First-principles data

LaHg₃Al [I4mm, #107], +1% biaxial strain parallel to (001), zero out-of-plane strain; WC; density of states within about 0.2 eV of the Fermi energy: 0.439 states/eV per atom
ScTiZr₆Cu₄ [I4mm, #107]; HSE06; cell volume per atom: 18.9 Å^3/atom
BaGa₂Te₄ [Cccm, #66]; r2SCAN+SOC; me*: 0.27 m₀
CaVZnF6 [P312], +3.6% biaxial strain in the (0001) plane; HSE06; magnetization M: 0.33 μ_B/atom
NiO₂F₂ [P-1, #2], -1.2% [010] uniaxial strain; rVV10; lowest zone-center optical phonon frequency (negative if imaginary): 147.8 cm^-1
Lu₂RuNi₃ [R-3m, #166], under biaxial strain of -2.4% in the (10-10) plane; WC; density of states within about 0.2 eV of the Fermi energy: 0.898 states/eV per atom; strain energy Es: 13.68 meV per atom; direction-averaged in-plane stress σip (positive for tension): -6.932 GPa
Nb₄AsP₃ [Cm, #8]; r2SCAN+SOC; cell volume per atom: 16.4 Å^3/atom
Cu₄Pt [C2/m, #12]; EAM (force field); lowest zone-center optical phonon frequency (negative if imaginary): 130.8 cm^-1
RbCsMgBrCl₃ [I4mm, #107], under biaxial strain of +3% in the (001) plane; HSE06; strain perpendicular to the (001) plane: -2.069 %
spinel Ni₂GeO₄, under biaxial strain of +1% in the (001) plane; r2SCAN+rVV10; cell volume per atom: 9.9 Å^3/atom
LuCoH6 [R-3m], +0.75% biaxial strain in the (0001) plane; PET-OMAD-S+D3(BJ) (machine-learned potential); strain energy Es: 0.917 meV per atom; direction-averaged in-plane stress σip (positive for tension): 2.657 GPa
Cd₂Zn₂SeTe₃ [R3m, #160]; r2SCAN; formation energy: -0.60 eV/atom
CsGeH₃ [R3m, #160]; PET-OMAD-S (machine-learned potential) (remark: without LO-TO splitting); ω_max(Γ): 1687 cm^-1
Ga₇NP₃As₃ [R3m, #160]; HISS; cell volume per atom: 19.7 Å^3/atom
CaO [P63/mmc], +1.5% biaxial strain in the (0001) plane; HSE06; calculated minimum direct energy gap: 4.944 eV; vs experiment: unstrained CaO (NaCl structure, Fm-3m): smallest direct gap = 6.88 eV (2 K, at X)
Cu4LiI5 [R-3m]; HSE06; formation energy: -0.45 eV/atom
CsKBi2O4 [C2]; PBEsol; cell volume per atom: 21.9 Å^3/atom
Cs2MnCl5Br [I4mm]; HSE06; calculated band-gap energy: 1.84 eV
BaNi₂P₂ [I4/mmm, #139], under 4.5 GPa pressure; AM05; lowest zone-center optical phonon frequency (negative if imaginary): 93.26 cm^-1
SrCa5O6 [C2/m]; PBEsol; transverse elastic wave velocity in the polycrystal: 4.453 km s⁻¹; θD from the mean sound velocity: 607.5 K
Rb₂Na₂HgAs₂ [R-3m, #166]; r2SCAN; formation energy: -0.49 eV/atom
rock-salt InSe [Fm-3m]; r2SCAN; unit cell dimension a: 5.869 Å; volumetric mass density: 6.367 g cm⁻³; ⟨dNN⟩: 2.935 Å; mean In–neighbor distance (6 nearest neighbors): 2.935 Å; vs experiment: InSe (phase not stated): density = 5.55 g/cm³
Al₃PAsSb [Cm, #8], strained +6.75% in shear between [010] and [001]; HSE06; ⟨dNN⟩: 2.437 Å; shortest Al–X distance (X in the first shell): 2.365 Å; maximum distance from Al to its first-shell neighbors: 2.639 Å
Cu₂CdPbS₂Se₂ [Fmm2, #42]; HSE06; cell volume per atom: 23.8 Å^3/atom
Rb₄RuO₄ [C2/m, #12], strained +1.12% in shear between [100] and [010]; r2SCAN; largest on-site spin moment: 1.129 μB; strain energy Es: 0.068 meV per atom; shear stress τ: 0.092 GPa
MgPb2SnSe3S [Pm]; PBEsol; formation energy: -0.67 eV/atom
Ta₂Si₃C₄Ge [I-4m2, #119], under biaxial strain of -1.5% in the (110) plane; r2SCAN; cell volume per atom: 13.5 Å^3/atom
PbGeSi [P-1, #2]; HSE06; density of states within about 0.4 eV of the Fermi energy: 0.063 states/eV per atom
Pb₄S₃Se [P4/mmm, #123], constrained to the Ca₄S₃Se lattice; r2SCAN0; calculated minimum direct energy gap: 0.886 eV
YCo₃B₂ [P6/mmm, #191], constrained to the ScCo₃B₂ lattice; HSE06 (remark: doubtful); magnetization M: 0.17 μ_B/atom
B2 CoSi; PBEsol; magnetization M: 0.24 μ_B/atom
Hf2SnSb3 [P-4m2]; PET-OMAD-S (machine-learned potential); Hill shear modulus: 51.34 GPa; VRH-averaged elastic modulus E: 129.8 GPa; elastic stiffness constant C11: 135.0 GPa; elastic stiffness constant C12: 83.14 GPa; elastic stiffness constant C13: 51.32 GPa; elastic stiffness constant C33: 185.0 GPa